First-principles data

Calculations on gaseous MoO(acac)2(OH)2 (acac: acetylacetonate) with ωB97X-D3(BJ) yield an electric dipole magnitude of 4.90 D.